{"formula": "amorphous InGaZnO4 bearing 6.9 OH groups per square nanometer", "case": "surface Ga atom (bonded to 4 O, and to C of the adsorbate; 0.9 Å below the adsorbate-free surface's top heavy atom) beside intact adsorbed InCp, θ = 0.86 nm⁻²", "xc": "HSE06 ΔSCF on r2SCAN+rVV10 geometries", "remark": "its lab check passed, but had no case like this; one small patch, and a learned potential made the glass; the surface is metastable, as it has a lower form; partly dissociated, with a bond stretched by over 18%; its calibration, in a metal, may not carry over", "Ga 2p3/2 BE (vs. E_vac of the adsorbate-free surface, one-point calibration to experiment) [eV]": 1121.92}